Y<sub>3</sub>PdGe<sub>2</sub> (yttrium palladium germanide) (Pnma); DFT-r2SCAN; ρ: 6.14 g cm⁻³; decomposition energy ΔE<sub>d</sub> (compound minus competing phases): 17 meV per atom; E<sub>coh</sub>: 5.03 eV/atom; total density of states (TDOS) at E<sub>F</sub>: 0.41 per eV per atom
Zn<sub>3</sub>CoScO<sub>6</sub> (zinc cobalt scandium oxide) (R3m); r2SCAN+U; cell volume per atom: 11.4 A^3/atom
Cs<sub>5</sub>AgTe<sub>2</sub>Se (Cccm); DFT-r2SCAN; ρ: 3.88 g cm⁻³; decomposition energy ΔE<sub>d</sub> (compound minus competing phases): 83 meV per atom; E<sub>coh</sub>: 2.51 eV/atom
intermetallic Li<sub>4</sub>Hf<sub>4</sub>Os<sub>3</sub> (I4/mmm); DFT-r2SCAN; magnetic moment per atom: 0.00 μB per atom
PbPdF<sub>6</sub> (lead palladium fluoride) (R-3); DFT-PBE; E<sub>f</sub>: -1.75 eV/atom
Na3MgNbO5 (P2/c); DFT-r2SCAN; ρ: 3.90 g cm⁻³; decomposition energy ΔE<sub>d</sub> (compound minus competing phases): 23 meV per atom; E<sub>coh</sub>: 5.08 eV/atom
intermetallic Ce<sub>3</sub>MnBi<sub>5</sub> (P6<sub>3</sub>/mcm); DFT-r2SCAN; largest atom-resolved magnetic moment: 4.17 Bohr magnetons; μ_0M_s: 0.30 T; absolute value of the spin polarization at E<sub>F</sub>: 52 %; FM stabilisation energy against the most favourable competing order: 10 meV per magnetic atom
Na2WTcO6 (P21/c); r2SCAN+U; E<sub>f</sub>: -2.12 eV/atom
CaMnO3 (Pnma); r2SCAN+rVV10; cell volume per atom: 10.2 A^3/atom
intermetallic CsRbAu<sub>2</sub> (I-42d); DFT-PBE; computed smallest direct band-gap energy E<sub>g</sub>,dir: 2.98 eV
BaAlSiH (P-3m1); DFT-HSE06; computed E<sub>g</sub>: 0.33 eV
ZnCo2Se4 (C2/m); DFT-r2SCAN; magnetic moment per atom: 0.00 μB per atom
Zr<sub>5</sub>Ga<sub>3</sub>B (zirconium gallium boride) (P6<sub>3</sub>/mcm); DFT-r2SCAN; E<sub>f</sub>: -0.67 eV/atom
CaSc2ZrN4 (I4/mmm); DFT-r2SCAN; ρ: 4.69 g cm⁻³; decomposition energy ΔE<sub>d</sub> (compound minus competing phases): 92 meV per atom; E<sub>coh</sub>: 6.25 eV/atom
BeAlGeN<sub>3</sub> (Cc); DFT-PBE; magnetic moment per atom: 0.00 μB per atom
Cu<sub>2</sub>BI<sub>5</sub> (C2); HSE06+D3; E<sub>f</sub>: -0.12 eV/atom